Computed values

1. a-InGaZnO (In:Ga:Zn = 1:3:2), Ga atom (bonded to 4 O at 1.79 to 1.89 Å), defect-free, quenched sample 7: LAK on r2SCAN geometries (remark: such values missed their lab check; a learned potential made the glass) NQCC C_Q for Ga-71 -24.9 MHz
2. PdAl (space group P2$_1$3), (201) surface plane, outer planes as cut: Al/Al/Al/Al at depths of 0.0/0.3/0.7/1.0 Å: rev-vdW-DF2 (remark: not checked against measurements) work function φ 4.25 eV
3. 4H-SiC (space group P6$_3$mc), Ca$_{\mathrm{Si}}$ center, on the quasi-cubic site of Si, net spin 1 μB at charge +1 and 2 μB at charge 0: r2SCAN (remark: the spin is unsure; may be a broken-symmetry spin state; this method missed its lab check) (0/+) charge transition level above the VBM 0.24 eV, (0/+) charge transition level below the CBM 2.36 eV
4. hydroxylated α-Al$_2$O$_3$(0001) (15.3 bridging OH per nm²) with adsorbed BiCl$_3$, coverage 0.73 per nm², intact: r2SCAN+rVV10 shortest Bi-O bond length between adsorbate and surface 2.45 Å, shortest H···Cl hydrogen-bond distance (surface O-H donor) 2.12 Å, largest Bi-Cl bond length change upon adsorption 0.282 Å
5. bare Rh(111) surface, F atom (bonded to S; one of 2 alike) of intact adsorbed SF4, coverage 1.01 per nm²: r2SCAN+rVV10 interatomic distance between bonded F and S atoms 1.62 Å, height along the surface normal, measured from the adsorbate-free slab's topmost heavy atom 3.2 Å
6. 5-layer stack of WSe2 in AbA BcB CaC AbA BaB stacking, sites lettered from the bottom, anions in capitals: r2SCAN+rVV10 (remark: not checked against measurements) layer-layer binding energy per vdW interface 22.05 meV/Å², potential step ΔV (upper minus lower vacuum) -145.7 mV, vertical 2D polarization (up is positive) -1.290 pC/m
7. bixbyite In2O3 (space group Ia-3), Sc on In's site, charge +1, spin 1/2, on the In site with 6 O at a mean 2.19 Å, about C1 symmetry, nucleus: O with 1 Sc at 2.19 Å and 3 In at 2.21 to 2.52 Å, with the most spin: r2SCAN on HSE06 geometries (remark: in a test radical the isotropic part was over 25% off the all-electron value) a$_{iso}$(¹⁷O) -69.5 MHz, oxygen-17 anisotropic hyperfine constant b, defined by A∥ = a + 2b -87.9 MHz
8. Cl substituting for W at the coincidence interface of tetragonal WSi$_2$(110) with Ti-terminated TiN(111), one solute atom per 0.71 nm², matched at 4:9 surface cells, rotated by 0.2°, TiN strained by 1.2% and 0.4%: r2SCAN (remark: this method missed its lab check; an idealized interface, with no sites tried inside the TiN; the conductor would break within itself first) Rice-Wang ΔW$_{sep}$ per solute, solute retained on the cleaved TiN surface (< 0 embrittling) -5.36 eV, solute-induced change in the work of separation per unit area, with the solute left on the TiN fracture surface -1.21 J m-2
9. gas-phase reaction InH → In + H: a collision-limit estimate on ωB97M-V//PBE0-D3(BJ) (remark: not checked against measurements; spin-orbit coupling is treated only roughly) common logarithm of an upper bound on the high-pressure-limit rate constant in s⁻¹ at 200 °C -11.9, common logarithm of an upper bound on the high-pressure-limit rate constant in s⁻¹ at 300 °C -7.2, common logarithm of an upper bound on the high-pressure-limit rate constant in s⁻¹ at 400 °C -3.9
10. periclase (MgO), Ca$_{\mathrm{Mg}}$ center, neutral, 1e20 defects/cm³: PBEsol (partly with r2SCAN force constants) + T-matrix and Boltzmann transport (remark: the same calculation in r2SCAN missed its lab check) κ$_L$ (300 K, defect mass perturbation only) 50.6 W/m·K, phonon thermal conductivity at 300 K with defect-induced force-constant changes but no mass difference 49.4 W/m·K
11. Ru on Ta's site in amorphous Ta4N5, mean over sites: r2SCAN (remark: a learned potential made the glass) Bader partial charge of ruthenium 0.32 e, Bader volume of Ru 15.8 Å3, magnetic moment of Ru 0.0 μB, minimum interatomic distance to Ru 2.04 Å
12. single Cr atom on suspended single-layer GaSe with one V_Se in the top face: RPBE on r2SCAN+rVV10 geometries (remark: the same calculation in r2SCAN+rVV10 missed its lab check; the highest hop lies on one face, not in the crossing) E$_{TS}$ − E$_{free}$ atom for penetration through the sheet -0.57 eV, energy at the through-sheet saddle point with respect to an adatom on the defect-free sheet 0.02 eV
13. the gas-phase dissociative electron attachment e⁻ + SiH(NCO) → SiH⁻ + NCO: B2GP-PLYP-D3(BJ)//ωB97X-D3(BJ) (remark: not checked against measurements) thermochemical onset at 0 K 3.64 eV
14. the gas-phase dissociative ionization e⁻ + Co(CO)(NO)(PF3) → Co(CO)(PF3)⁺ + NO + 2 e⁻: ωB97M-V//ωB97X-D3(BJ) (remark: not checked against measurements; spin-contaminated) thermochemical onset at 0 K 8.26 eV
15. gas-phase dissociation GeCl3(NEt2)⁻ → GeCl3⁻ + NEt2: ωB97M-V//ωB97X-D3(BJ) (remark: not checked against measurements) energy of dissociation at 0 K 0.56 eV
16. pristine Pt(111), tetrakis(dimethylamido)hafnium adsorbed on a full inhibitor layer of butanethiol (bound by BuSH → C4H9S* + ½ H2; 5.4 per nm²), 1.67 nm² cell: r2SCAN+rVV10 closest-contact distance r$_{min}$ from adsorbate H to inhibitor H 2.32 Å, h(Hf) of the precursor above the uppermost heavy atom of the unperturbed layer 3.3 Å, net Bader charge on the adsorbed molecule 0.01 e
17. single gas-phase pair of neutral Cl and Ag atoms, lowest electronic state found, head-on collision, by centre-of-mass energy: scalar-relativistic MP2 (remark: not checked against measurements) turning-point distance for a collision energy of 1000 eV 0.567 Å, turning-point distance for a collision energy of 3000 eV 0.3863 Å
18. gas-phase dissociation InMe2(NEt2)⁻ → InMe(NEt2)⁻ + CH3: ωB97M-V//ωB97X-D3(BJ) (remark: not checked against measurements) energy of dissociation at 0 K 1.46 eV
19. cleavage of fluorine from surface-bound Al(CH$_3$)F$_2$, with Al(CH$_3$)F and F both staying adsorbed, on RuAl(100) terminated by aluminum: r2SCAN+rVV10//rev-vdW-DF2 (remark: this method puts whole depositions too far uphill) energy of reaction with all species adsorbed separately 1.04 eV
20. H$_3$PO$_4$-induced Si–O bond rupture in the HSQ model compound SiH(OH)$_2$–OSiH$_3$ in aqueous media, 3 further explicit waters, etchant at 1 mol/L, an alternative to the lowest path found, associative path: r2SCAN-D4/SMD//B3LYP-D4 (remark: this method missed its lab check) ΔG‡ at 25 °C (maximum rise in G from the reactants or any prior minimum) 58.3 kJ mol⁻¹
21. (Mg, Ta)-codoped w-GaN with Mg on 33.3% and Ta on 16.7% of cation sites, stress-free, one quasi-random Ga24Mg16Ta8N48 cell: r2SCAN+rVV10 (remark: not checked against measurements) a-axis lattice constant 3.300 Å, c-axis lattice constant 5.190 Å
22. a-InGaZnO$_4$ with an OH site density of 6.9 sites/nm², reaction HfCl4 → HfCl3* + Cl*, 1.16 nm² cell: HSE06-D3(BJ)//r2SCAN+rVV10 (remark: r2SCAN+rVV10 missed its lab check on barriers; a lower path may exist; an unconfirmed saddle; includes a rearrangement of the surface; one patch of a glass that a learned potential made; other bonds change too; the adsorbed molecule has a nearly broken bond; the slab has a lower form) barrier height measured from the adsorbed state 1.57 eV
23. β-Si$_3$N$_4$(0001) passivated by 6.0 NH$_2$ and 6.0 NH per nm², etch step (*N)2SiF2 + Cl2(g) → (*N)SiClF2 + *NCl (Cl2 breaking the Si-N back bond; once the site has reacted with 1 HF; the site also has a dative bond to *NH2), 1.50 nm² cell: r2SCAN+rVV10 new silicon–chlorine bond length in the product 2.38 Å, new nitrogen–chlorine bond length in the product 1.77 Å
24. gas-phase ion-pair formation e⁻ + MnCp(OH) → Mn(OH)⁺ + Cp⁻ + e⁻: r2SCAN-D4//ωB97X-D3(BJ) (remark: not checked against measurements) thermochemical onset at 0 K 8.96 eV